First-principles data

compound & space group & case & method & remark & average DOS within approximately ±0.2 eV of the Fermi level [states/eV per atom] \\
\hline
ordered Zr0.5Ti0.5Se2 & No. 10 & two-dimensional (2D) nanosheet, thickness of 2 layers & vdW-DF-cx & doubtful & 0.145 \\